First-principles data

Task: estimate the r2SCAN+rVV10 result for triclinic NiPtAl12 (space group P-1).
Answer: density of states within about 0.4 eV of the Fermi level 0.339 states/eV per atom

Task: estimate the DFT (PBEsol) result for hexagonal Cs2AgAuTe2 (space group P-6m2) (remark: without LO-TO splitting).
Answer: top optical phonon 145 cm-1

Q: What does AM05 give for V2Ag5 (space group I4/mmm)?
A: The reflectance at 589 nm is 66.09 %, the refractive index at 589 nm is 2.242, the extinction coefficient at 589 nm is 3.992, the refractive index at 193 nm is 1.042 and the extinction coefficient at 193 nm is 1.582.

Q: What does TASK give for orthorhombic C5H7F2N5 (space group Pnma)?
A: The hole mass (harmonic mean over directions) is 3.101 m_e.

Q: What does DD-r2SCANH give for trigonal WCl6 (space group P-31m)?
A: The calculated band gap is 3.07 eV.

Q: What does DFT (r2SCAN) give for cubic BaTiO3 (space group Pm-3m)?
A: The energy of formation is -3.40 eV/atom.
As measured, BaTiO3 (P4mm) has a formation enthalpy of -1653 kJ/mol (298 K).

Task: estimate the MS2 result for hexagonal Na3LiGa4C4 (space group P-6m2).
Answer: energy of formation 0.46 eV/atom

Q: What does MACE-MPA-0 (machine-learned potential) give for cubic CuHf (space group Pm-3m)?
A: The energy of formation is -0.10 eV/atom.